Simulation summary

## bare (100)-oriented copper surface, surface Cu atom (bonded to H and 8 Cu; level with the adsorbate-free surface's top heavy atom; one of 3 alike) beside reacted GeH4 (split into GeH3 (on Cu) and H (on Cu)), at a coverage of 0.99/nm²
r2SCAN ΔSCF on r2SCAN+rVV10 geometries results
remark: its lab check passed, but had no case like this; other products may be lower
binding energy of the Cu 2p3/2 photoemission line (zero at the Fermi level, calibrated using one measured line): 932.62 eV
Cu 2p3/2 core-level shift with respect to the substrate line: -0.19 eV
initial-state contribution to the Cu 2p3/2 core-level shift relative to the substrate peak: -0.43 eV
Cu 2p3/2 final-state shift vs. the substrate line: 0.24 eV